According to TM, sodium selenide (Na$_{2}$Se) (#224) (remark: doubtful) has a hole mass (harmonic mean over directions) of 1.100 m_e.
According to r²SCAN, Fe5Ge (P-3m1) has a lattice constant a of 4.068 Å, a lattice constant c of 5.004 Å, a density of 8.149 g/cm³ and a mean distance to the nearest neighbour of 2.472 Å.
At the HSE06 level, W3VTe8 (P-6m2) shows a largest spin moment on one atom of 1.454 μB.
According to GGA-PBEsol, BaNbAs$_{2}$ (#166) has an elastic constant C13 of 63.07 GPa, an elastic constant C33 of 148.3 GPa, an elastic constant C44 of 70.29 GPa, a Poisson's ratio (Hill average) of 0.271, a longitudinal speed of sound in a polycrystal of 4.524 km/s and a transverse speed of sound in a polycrystal of 2.535 km/s.
At the HSE06 level, Zr$_{2}$CoPtSi$_{2}$ (#12) shows a computed band gap of 0.00 eV.
According to MGGAC, Ti3VCrN5 (R3m) has a net moment of 0.33 μB per atom.
According to r2SCAN+D4, GaBN$_{2}$ (#187) (pressure: 4 GPa) has a volume of 11.4 Å³ per atom.
According to HSE06, YBO$_{2}$Se (#36) has a volume of 19.4 Å³ per atom.